Calculated properties

Pd(111)–WO$_3$(001) interface by r²SCAN+rVV10 → interfacial distance 1.65 Å
Ag(001)–ZnO(11$\bar{2}$0) interface by r²SCAN+rVV10 → interfacial distance 2.24 Å
Pd(001)–KTaO$_3$(110) interface by r²SCAN+rVV10 → interfacial distance 1.76 Å
Cu(001)–Si$_2$N$_2$O(110) interface by r²SCAN+rVV10 → interfacial distance 1.78 Å
Rh(001)–polar orthorhombic hafnia-structured HfO$_2$(100) interface by r²SCAN+rVV10 → interfacial distance 1.56 Å
Au(111)–B$_2$O$_3$(01$\bar{1}$1) interface by r²SCAN+rVV10 → interfacial distance 2.76 Å
V(110)–LaAlO$_3$(10$\bar{1}$4) interface by r²SCAN+rVV10 → interfacial distance 1.41 Å
Ir(001) on C(0001) (graphite structure) by r²SCAN+rVV10 → interfacial distance 2.15 Å
NiAl(110) on Zr-ended SrZrO3(101) (orthorhombic perovskite structure) by r²SCAN+rVV10 → interfacial distance 2.09 Å
Pt(111)–Mg-terminated KMgF$_3$(001) interface by r²SCAN+rVV10 → interfacial distance 2.77 Å
Ag(111)–Li$_3$PO$_4$(110) interface by r²SCAN+rVV10 → interfacial distance 2.52 Å
Au(001)–YAlO$_3$(001) interface by r²SCAN+rVV10 → interfacial distance 2.15 Å
Cd(0001) on TiO2(100) (rutile structure) by r²SCAN+rVV10 → interfacial distance 2.64 Å
Cr(110)–baddeleyite-structured HfO$_2$($\bar{1}$11) interface by r²SCAN+rVV10 → interfacial distance 1.36 Å
Co(0001)–MoB(112) interface by r²SCAN+rVV10 → interfacial distance 1.66 Å
Sc(0001)–CaO(110) interface by r²SCAN+rVV10 → interfacial distance 2.43 Å
Zn(0001) on TiO2(001) (anatase structure) by r²SCAN+rVV10 → interfacial distance 2.42 Å
Ta(110)–LaScO$_3$(001) interface by r²SCAN+rVV10 → interfacial distance 1.85 Å
Pt$_3$Sn(111)–ZnO(11$\bar{2}$0) interface by r²SCAN+rVV10 → interfacial distance 2.19 Å
CuAu(101) on Y2SiO5(−111) (X2 oxyorthosilicate structure) by r²SCAN+rVV10 → interfacial distance 2.10 Å
K(110)–TiO2-terminated SrTiO$_3$(001) interface by r²SCAN+rVV10 → interfacial distance 1.81 Å
CuZn(110)–diamond-structured C(110) interface by r²SCAN+rVV10 → interfacial distance 1.78 Å
Ni(111)–Ca-terminated CaZrO$_3$(010) interface by r²SCAN+rVV10 → interfacial distance 2.33 Å
TiN(001)–ZrO2-terminated BaZrO$_3$(001) interface by r²SCAN+rVV10 → interfacial distance 2.23 Å